DFT results

Formula  Symmetry  Case  experiment  Functional  Remark  Result
Nd₄TeSe₅  P2₁/m, monoclinic  -  -  HSE06  4f levels left out  calculated Eg^dir 0.78 eV
In₂(O₂)F₄  C2/m, monoclinic  -  -  r2SCAN+rVV10  -  total magnetic moment per atom 0.00 μ_B/atom
plumbojarosite (PbFe₆(SO₄)₄(OH)₁₂)  -  -  -  r2SCAN+U+rVV10  -  ΔEf -1.47 eV per atom
Th₅Be₄Ga₂Ge₂Si₃  P6̄m2, hexagonal  -  -  r²SCAN  -  ΔEf -0.63 eV per atom
Hf₄Ru₅Si  P4/mmm, tetragonal  -  -  r²SCAN  -  atomic volume 16.0 Å^3/atom
iron oxyfluoride  Pnma, orthorhombic  -  -  r2SCAN+U  -  atomic volume 12.0 Å^3/atom
SnGe₄Si₁₁  F4̄3m, cubic  -  -  HSE06  -  calculated Eg^dir 0.80 eV; calculated fundamental gap including spin–orbit effects 0.70 eV
W₃AlB₃  Cmcm, orthorhombic  -  -  r²SCAN  -  calculated band gap Eg 0.00 eV
Heusler Co₂FeSi  -  -  saturation moment per atom 1.5 μB (L2_1 Heusler)  r²SCAN  -  total magnetic moment per atom 1.50 μ_B/atom
Y₃Ir₂Ge₆  Immm, orthorhombic  -  -  r²SCAN  -  lowest zone-center optical phonon frequency 19 cm⁻¹; frequency of the highest optical mode at q = 0 neglecting LO–TO splitting 277 cm⁻¹
Na₂ZnB₂O₅  C2/c, monoclinic  -  -  r²SCAN  -  ΔEf -2.24 eV per atom
ThPd₅Cd₂  I4/mmm, tetragonal  -  -  r²SCAN  -  ΔEf -0.69 eV per atom
Cs₂PdSi₅S₁₂  I4/mcm, tetragonal  (110) surface  -  r²SCAN  -  γ_surf 0.07 J/m²
Co₁₆Al₁₄SiB  Cm, monoclinic  -  -  r²SCAN  -  ρ_calc 6.38 g cm⁻³; energy above the convex hull of competing phases 48 meV per atom; cohesive energy (E_coh) 4.75 eV per atom; electronic density of states at the Fermi level N(EF) 0.26 per eV per atom
KSc₃O₅  Pnma, orthorhombic  (013) surface  -  r2SCAN+rVV10  -  γ_surf 0.99 J/m²
α-magnesium orthogermanate  -  interstitial chlorine atom (Clᵢ)  -  r2SCAN, against HSE06's band edges  -  donor ionization energy 2.74 eV; deepest defect level measured from the nearest band edge 2.73 eV